Calculations on Hf3N2Ti (Cc) with DFT-PBE yield a mean Ti-site bond distance (CN = 3) of 2.153 Å.
Calculations on HfNTi (Pm) with DFT-r2SCAN yield a mean Ti-site bond distance (CN = 3) of 2.107 Å.